We ran strained cells' levels (r2SCAN, without spin-orbit coupling) on stannite-type ZnCu₂SiTe₄ and found that its electrons' deformation potential is 4.0 eV.
When Ba₃As₂O₈ [R3̄m] is calculated with strained cells' levels (r2SCAN, without spin-orbit coupling), the electrons' deformation potential is 3.4 eV.
When PdCaP₂O₇ [Imma] is calculated with strained cells' levels (r2SCAN, without spin-orbit coupling), the electrons' deformation potential is 3.2 eV.
We ran strained cells' levels (r2SCAN, without spin-orbit coupling) on CuLa₃GeSe₇ [P6₃] and found that its electrons' deformation potential is 1.3 eV.
When Sn2Se3 [Pnma] is calculated with strained cells' levels (r2SCAN, without spin-orbit coupling), the electrons' deformation potential is 1.8 eV.
We ran strained cells' levels (r2SCAN, without spin-orbit coupling) on Na3TeF [Pm-3m] (temperature: 900, bands: hse06, carriers: electrons, doping: 19) and found that its electrons' deformation potential is 4.5 eV.
When rubidium tin arsenide (RbSn₃As₃) [Pnma] is calculated with strained cells' levels (r2SCAN, without spin-orbit coupling), the electrons' deformation potential is 2.1 eV.
We ran strained cells' levels (r2SCAN, without spin-orbit coupling) on Ge3P4 [P-43m] and found that its electrons' deformation potential is 2.4 eV.